Calculated properties

| crystal | symmetry | functional | index of refraction at 589 nm for light polarized perpendicular to the c-axis | refractive index at 589 nm for light polarized along c |
|---|---|---|---|---|
| potassium tetrafluoroargentate(III) | I4/mcm, No. 140 | r2SCAN shifted to the HSE06 gap | 1.60 | 1.74 |